optB88-vdW run on CaLiScIn (F-43m) finished: density of states within about 0.2 eV of the Fermi level = 0.712 states/eV per atom, mean Fermi velocity = 3.029 10⁵ m/s, shear modulus (Hill average) = 26.46 GPa, Young's modulus (Hill average) = 65.47 GPa, elastic constant C11 = 61.54 GPa, elastic constant C12 = 31.50 GPa
SOGGA run on orthorhombic Rh3Al5 (Cmm2), on the lattice of Ag3Al5 finished: density of states within about 0.2 eV of the Fermi level = 0.499 states/eV per atom
mBEEF run on tetragonal ScTiSi (P4/nmm) finished: density of states within about 0.2 eV of the Fermi level = 0.716 states/eV per atom
LDA run on tetragonal Ba4AuZn (P4/mmm) finished: density of states within about 0.2 eV of the Fermi level = 1.146 states/eV per atom